| Compound | Case | Theory | Result |
|---|---|---|---|
| the second transition state in the aqueous cleavage of the In-O bond of [In(OH)3-OSi(OH)3]⁻ (a cluster model of a silicate of In) by HCl | 3 further explicit waters, etchant at 1 mol/L, its parts already together, a path on which the metal first binds the new group; at this point: 2 H transfers | ωB97M-V/SMD//B3LYP-D4 | In(central)–O(leaving) Wiberg index 0.24 |
| the intermediate in the aqueous cleavage of the In-O bond of In(OH)2(H2O)-OZn(OH)(H2O)2 (a cluster model of an oxide of In, Ga, Zn or Sn, such as IGZO or ITO) by HF with H3O⁺ | 3 further explicit waters, etchant at 1 mol/L, its parts already together, a path on which the metal first binds the new group; at this point: with the bond whole and a new group other than water on the metal | ωB97M-V/SMD//B3LYP-D4 | In(central)–O(leaving) Wiberg index 0.41; charge of the central In in Knizia's intrinsic atomic orbital scheme 1.58 e; IAO charge on the leaving O -1.02 e; Wiberg bond order of the new In–F bond 0.43 |
| second transition state in the aqueous cleavage of the In-O bond of In(OH)2(H2O)-OZn(OH)(H2O)2 (a cluster model of an oxide of In, Ga, Zn or Sn, such as IGZO or ITO) by F⁻ | 3 further explicit waters, etchant at 1 mol/L, a path on which the metal first binds the new group; at this point: 2 H transfers | ωB97M-V/SMD//B3LYP-D4 | In(central)–O(leaving) Wiberg index 0.23; charge of the central In in Knizia's intrinsic atomic orbital scheme 1.57 e; IAO charge on the leaving O -0.85 e |